Tc2Al (space group I4/mmm, #139) / DFT-LDA / density of states within about 0.2 eV of the Fermi level: 0.540 states/eV per atom / mean Fermi velocity: 4.380 10⁵ m/s
HfZr2CN2 (space group P-3m1) / DFT (PBEsol) / density of states within about 0.2 eV of the Fermi level: 0.283 states/eV per atom
AlInMnNi (space group P4/mmm, #123), +3% biaxial strain in the (001) plane / DFT-LDA / density of states within about 0.2 eV of the Fermi level: 0.583 states/eV per atom / spin polarisation near the Fermi level: -8.03 % / largest spin moment on one atom: 2.308 μB / energy relative to the unstrained cell: 11.72 meV/atom / mean in-plane stress, positive in tension: 4.114 GPa
MgCdCu2O4 (space group P4mm, #99), at 2.5 GPa / r²SCAN+rVV10 / density of states within about 0.2 eV of the Fermi level: 0.233 states/eV per atom
ZrSSe (space group P-6m2), on the lattice of WSSe / optB88-vdW / density of states within about 0.2 eV of the Fermi level: 0.495 states/eV per atom
AgZr2 (space group I4/mmm, #139) / DFT (r2SCAN) / density of states within about 0.2 eV of the Fermi level: 0.540 states/eV per atom / mean Fermi velocity: 4.341 10⁵ m/s
WTaSTe3 (space group P3m1, #156), at 6 GPa / LDA+SOC / density of states within about 0.2 eV of the Fermi level: 0.665 states/eV per atom
GeSi4C4Sn (space group P3m1, #156), -2% biaxial strain in the (10-10) plane / DFT (r2SCAN) / density of states within about 0.2 eV of the Fermi level: 0.078 states/eV per atom / energy relative to the unstrained cell: 12.69 meV/atom / mean in-plane stress, positive in tension: -7.738 GPa